| Formula | Space group | Case | Theory | Result |
|---|---|---|---|---|
| CaMo2O4 | Pmmn | at 600 K | r2SCAN+U | median group velocity of heat-carrying phonons along the direction of highest thermal conductivity 2.8 km s⁻¹; median lifetime of phonons carrying heat along the best-conducting direction 5.0 ps |
| Ni2PtS6 | C2/m, monoclinic | at 600 K | r2SCAN+rVV10 | median group velocity of heat-carrying phonons along the direction of highest thermal conductivity 2.7 km s⁻¹; median lifetime of phonons carrying heat along the best-conducting direction 17 ps |
| C49 TiSi2 | - | at 600 K | r²SCAN | median group velocity of heat-carrying phonons along the direction of highest thermal conductivity 2.8 km s⁻¹; median lifetime of phonons carrying heat along the best-conducting direction 3.9 ps |
| TaOI2 | C2/m | at 600 K | r2SCAN+rVV10 | median group velocity of heat-carrying phonons along the direction of highest thermal conductivity 5.0 km s⁻¹; median lifetime of phonons carrying heat along the best-conducting direction 3.5 ps |
| NiPt2O6 | P-31m | at 300 K | r2SCAN+U | median group velocity of heat-carrying phonons along the direction of highest thermal conductivity 2.0 km s⁻¹; median lifetime of phonons carrying heat along the best-conducting direction 22 ps |
| Ba2MgSnS5 | Cmc2_1, orthorhombic | at 300 K | r2SCAN+rVV10 | median velocity of phonons carrying heat along the worst-conducting direction 1.9 km s⁻¹; median heat-carrier lifetime in the least thermally conductive direction 13 ps |
| BaTa2O6 | Pbam, orthorhombic | at 300 K | r²SCAN | median velocity of phonons carrying heat along the worst-conducting direction 1.7 km s⁻¹; median heat-carrier lifetime in the least thermally conductive direction 8.7 ps |
| KSmS2 | R-3m, rhombohedral | at 600 K | r2SCAN+rVV10 | median group velocity of heat-carrying phonons along the direction of highest thermal conductivity 1.8 km s⁻¹; median lifetime of phonons carrying heat along the best-conducting direction 4.4 ps |
| Na3IrO4 | Cmmm, orthorhombic | at 600 K | r²SCAN | median velocity of phonons carrying heat along the worst-conducting direction 2.0 km s⁻¹; median heat-carrier lifetime in the least thermally conductive direction 2.1 ps |
| AlSbSe4 | C2/m, monoclinic | at 600 K | r2SCAN+rVV10 | median velocity of phonons carrying heat along the worst-conducting direction 1.2 km s⁻¹; median heat-carrier lifetime in the least thermally conductive direction 29 ps |
| CrAsSe4 | C2/m, monoclinic | at 300 K | r2SCAN+rVV10 | median group velocity of heat-carrying phonons along the direction of highest thermal conductivity 2.1 km s⁻¹; median lifetime of phonons carrying heat along the best-conducting direction 11 ps |
| α-ZrNBr | - | at 600 K | r2SCAN+rVV10 | median group velocity of heat-carrying phonons along the direction of highest thermal conductivity 2.7 km s⁻¹; median lifetime of phonons carrying heat along the best-conducting direction 2.5 ps |
| BaGd2S4 | Pnma, orthorhombic | at 600 K | r2SCAN+rVV10 | median group velocity of heat-carrying phonons along the direction of highest thermal conductivity 1.8 km s⁻¹; median lifetime of phonons carrying heat along the best-conducting direction 5.1 ps |
| Janus SnSeS | - | at 600 K | r2SCAN+rVV10 | median velocity of phonons carrying heat along the worst-conducting direction 1.4 km s⁻¹; median heat-carrier lifetime in the least thermally conductive direction 43 ps |
| Ca2ScAlS5 | Cmc2_1, orthorhombic | at 300 K | r²SCAN | median group velocity of heat-carrying phonons along the direction of highest thermal conductivity 1.9 km s⁻¹; median lifetime of phonons carrying heat along the best-conducting direction 2.5 ps |
| Mg2Ga2Se4S | P-3m1 | at 300 K | r2SCAN+rVV10 | median velocity of phonons carrying heat along the worst-conducting direction 1.3 km s⁻¹; median heat-carrier lifetime in the least thermally conductive direction 59 ps |